Pb2SnHfO6 in R3m by PBE0@PBE → computed direct gap E$_{g}$,dir 5.272 eV
Zn$_{2}$CdPbO$_{4}$ in P4mm by HSE06 (remark: doubtful: the step to a band edge, which was taken from another method's bands, may not hold here) → computed direct gap E$_{g}$,dir 1.942 eV
Al$_{3}$As$_{2}$Sb in I-4m2, +1% (001) biaxial strain by r2SCAN → computed direct gap E$_{g}$,dir 1.594 eV
Mg$_{3}$Hg$_{3}$Se$_{5}$S in Cm, ε$_{biax}$ = +1.5% in the (001) plane, all other strains zero by PBEsol (remark: doubtful: the gap is so narrow that the bands may be crossed or inverted) → computed direct gap E$_{g}$,dir 0.103 eV
Hf$_{2}$GeSiO$_{8}$ in I-4 by PBEsol → computed direct gap E$_{g}$,dir 4.653 eV
Ga7AlN8 in Cm by LDA → computed direct gap E$_{g}$,dir 2.171 eV
rhombohedral potassium niobate, ε$_{biax}$ = +2% in the (0001) plane, all other strains zero by HSE06 → computed direct gap E$_{g}$,dir 5.143 eV
ZnSnP2 in P-4m2 by PBE → computed direct gap E$_{g}$,dir 0.445 eV [observed: ZnSnP2 (I-42d): band gap 1.66 eV (298 K, direct)]